Simulation summary

1. Si(100)-(2×1) with the dangling bond of each dimer atom saturated by H, band of the C-C stretch of CH3 bonded to C (mixed with the rock of CH3 bonded to C; the 2nd highest in wavenumber of 3 such; one mode per cell) at the reacting site after the step Si-H* + Mo(NtBu)2(NMe2)2 → Si-Mo(NtBu)2(NMe2)* + HNMe2, cell covering 1.2 square nanometres: r2SCAN+rVV10 (remark: not checked against measurements; the product may have lower forms) absolute IR intensity A per cell (E-field perpendicular to the surface) 0.1 km/mol
2. amorphous SiO2 with 4.1 OH per nm², band of the Hf-Cl stretch of Cl bonded to Hf (one mode per cell) at the reacting site before the step (O)2HfCl2* + H2O → (O)2HfCl(OH)* + HCl (earlier: HfCl4 binds at O-H and loses Cl as HCl, then the grafted group loses Cl as HCl to another O-H), 1.5 nm² cell: rev-vdW-DF2 (remark: not checked against measurements; one small patch, and a learned potential made the glass; less sure, as it couples to atoms that were held) absolute IR intensity A per cell (E-field perpendicular to the surface) 42 km/mol
3. β-Si3N4(0001) covered with NH2 (6.0 nm⁻²) and NH (6.0 nm⁻²), band of the symmetric N-H stretch of hydrogen-bonded NH2 bonded to Hf and Si (one mode per cell) at the reacting site before the step N-H* + N-HfCl3* → (N)2HfCl2* + HCl (earlier: HfCl4 binds at N-H and loses Cl as HCl), cell covering 1.5 square nanometres: rev-vdW-DF2 (remark: not checked against measurements) absolute IR intensity A per cell (E-field perpendicular to the surface) 9.8 km/mol
4. InGaZnO4 (amorphous, surface OH: 6.9 nm⁻²), band of the O-H stretch of OH bonded to Ga (one mode per cell) at the reacting site before the step O-H* + HfCl4 → O-HfCl3* + HCl, cell covering 1.2 square nanometres: r2SCAN+rVV10 (remark: not checked against measurements; one small patch, and a learned potential made the glass) absolute IR intensity A per cell (E-field perpendicular to the surface) 7.9 km/mol